Mg2Rh3Ga (P-3m1)
functional: r²SCAN
average Bader charge of Mg: 1.60 e
average Bader charge of Rh: -1.21 e
average Bader charge of Ga: 0.43 e

Y2NiSb2 (P6_3/mmc)
functional: r²SCAN
average Bader charge of Y: 1.73 e
average Bader charge of Ni: -0.61 e
average Bader charge of Sb: -1.42 e

Hf2NbTe2 (I4/mmm)
functional: r²SCAN+rVV10
average Bader charge of Hf: 1.04 e
average Bader charge of Nb: -0.08 e
average Bader charge of Te: -1.00 e

Ba2S3 (Cm)
functional: r²SCAN+rVV10
average Bader charge of Ba: 1.48 e
average Bader charge of S: -0.98 e

AgPbSbS3 (P2_1/c)
functional: r²SCAN
average Bader charge of Ag: 0.45 e
average Bader charge of Pb: 1.10 e
average Bader charge of Sb: 1.21 e
average Bader charge of S: -0.92 e

Pd2PtCu3 (Cmmm)
functional: r²SCAN
average Bader charge of Pd: -0.23 e
average Bader charge of Pt: -0.47 e
average Bader charge of Cu: 0.31 e

NiPdO (P4/mmm)
functional: r²SCAN
average Bader charge of Ni: 0.97 e
average Bader charge of Pd: 0.15 e
average Bader charge of O: -1.11 e

Tl3UCl6 (P21/c)
functional: r²SCAN+U
average Bader charge of Tl: 0.77 e
average Bader charge of U: 2.13 e
average Bader charge of Cl: -0.74 e

TiTa5Ru6 (Immm)
functional: r²SCAN
average Bader charge of Ti: 1.47 e
average Bader charge of Ta: 1.15 e
average Bader charge of Ru: -1.21 e

usovite-type Ba2CaCuV2F14
functional: r²SCAN+U
average Bader charge of Ba: 1.77 e
average Bader charge of Ca: 1.70 e
average Bader charge of Cu: 1.39 e
average Bader charge of V: 2.11 e
average Bader charge of F: -0.78 e

KHPO3F (P2_1)
functional: r²SCAN
average Bader charge of K: 0.90 e
average Bader charge of H: 0.67 e
average Bader charge of P: 3.87 e
average Bader charge of O: -1.53 e
average Bader charge of F: -0.85 e

Na2LiTl3I6 (C2/m)
functional: r²SCAN+rVV10
average Bader charge of Na: 0.87 e
average Bader charge of Li: 0.92 e
average Bader charge of Tl: 0.59 e
average Bader charge of I: -0.73 e

ZrRhPd (Cmmm)
functional: r²SCAN
average Bader charge of Zr: 1.69 e
average Bader charge of Rh: -1.08 e
average Bader charge of Pd: -0.62 e

Ac2SiCl2 (P-3m1)
functional: r²SCAN+rVV10
average Bader charge of Ac: 1.90 e
average Bader charge of Si: -2.12 e
average Bader charge of Cl: -0.84 e

Sr2PdSi (Amm2)
functional: r²SCAN
average Bader charge of Sr: 1.31 e
average Bader charge of Pd: -1.53 e
average Bader charge of Si: -1.09 e

Ca2MgSi2 (P4/mbm)
functional: r²SCAN
average Bader charge of Ca: 1.33 e
average Bader charge of Mg: 1.12 e
average Bader charge of Si: -1.89 e

Pt6CuAl5 (Immm)
functional: r²SCAN
average Bader charge of Pt: -1.82 e
average Bader charge of Cu: 0.16 e
average Bader charge of Al: 2.15 e

YMg5Ag (Cmcm)
functional: r²SCAN
average Bader charge of Y: 1.41 e
average Bader charge of Mg: 0.39 e
average Bader charge of Ag: -3.36 e

TlBi2ScO6 (R3)
functional: r²SCAN
average Bader charge of Tl: 1.60 e
average Bader charge of Bi: 1.92 e
average Bader charge of Sc: 2.09 e
average Bader charge of O: -1.25 e

Ca2NiSn2 (C2/m)
functional: r²SCAN
average Bader charge of Ca: 1.36 e
average Bader charge of Ni: -0.73 e
average Bader charge of Sn: -0.99 e

VMn2Co (P4/mmm)
functional: r²SCAN
average Bader charge of V: 0.59 e
average Bader charge of Mn: -0.04 e
average Bader charge of Co: -0.52 e

HoCoGe2 (Cmcm)
functional: r²SCAN
average Bader charge of Ho: 1.63 e
average Bader charge of Co: -0.57 e
average Bader charge of Ge: -0.53 e

CaRu2GeN (Cmcm)
functional: r²SCAN
average Bader charge of Ca: 1.44 e
average Bader charge of Ru: -0.07 e
average Bader charge of Ge: -0.09 e
average Bader charge of N: -1.22 e

Li4NiCuGa2 (P-4m2)
functional: r²SCAN
average Bader charge of Li: 0.84 e
average Bader charge of Ni: -0.98 e
average Bader charge of Cu: -0.88 e
average Bader charge of Ga: -0.74 e

Ca2MgPd4Ga3 (P-4m2)
functional: r²SCAN
average Bader charge of Ca: 1.43 e
average Bader charge of Mg: 1.52 e
average Bader charge of Pd: -1.12 e
average Bader charge of Ga: 0.03 e

Bi3MnSe6 (R3)
functional: r²SCAN+rVV10
average Bader charge of Bi: 1.17 e
average Bader charge of Mn: 1.20 e
average Bader charge of Se: -0.78 e

YAuGeTe3 (Cmcm)
functional: r²SCAN+rVV10
average Bader charge of Y: 1.81 e
average Bader charge of Au: -0.55 e
average Bader charge of Ge: 0.50 e
average Bader charge of Te: -0.59 e

C8H7N3S2 (P2_12_12_1)
functional: r²SCAN+rVV10
average Bader charge of C: 0.22 e
average Bader charge of H: 0.30 e
average Bader charge of N: -1.31 e
average Bader charge of S: 0.01 e

CaFeRhC2 (I-4m2)
functional: r²SCAN
average Bader charge of Ca: 1.44 e
average Bader charge of Fe: 0.62 e
average Bader charge of Rh: 0.10 e
average Bader charge of C: -1.08 e

MgIrZn (Imma)
functional: r²SCAN
average Bader charge of Mg: 1.61 e
average Bader charge of Ir: -1.70 e
average Bader charge of Zn: 0.09 e

Zr3PdC (Cmcm)
functional: r²SCAN
average Bader charge of Zr: 1.43 e
average Bader charge of Pd: -2.04 e
average Bader charge of C: -2.25 e

Ba3CaMo2O9 (C2)
functional: r²SCAN+U
average Bader charge of Ba: 1.60 e
average Bader charge of Ca: 1.56 e
average Bader charge of Mo: 2.61 e
average Bader charge of O: -1.28 e